Computed values

Calculations on near-interfacial V_O defect with one N atom added, a-SiO<sub>2</sub> on a-InGaZnO<sub>4</sub>, model #2 (d<sub>int</sub> = 0.5 Å (in a-SiO<sub>2</sub>, from interface #2)) with HISS (remark: one site in one model; includes a wider rearrangement of the stack; the passivant doesn't stay bonded at the defect; an unsure charge correction; not checked against measurements) yield a detachment energy of nitrogen as a free atom when the Fermi level lies at the valence band edge of amorphous InGaZnO<sub>4</sub> of 7.32 eV.
With HISS, we obtain for an O vacancy with added N near the interface of orthorhombic Hf0.5Zr0.5O2(100) on amorphous Al2O3 (0.0 Å into the amorphous Al2O3 from interface 1) (remark: one site in one model; a lower structure may be missing; includes a wider rearrangement of the stack; its depth differs with its charge; not checked against measurements) a binding energy (positive if bound) relative to a free N atom (Fermi level at the VBM of orthorhombic Hf0.5Zr0.5O2) of 7.37 eV.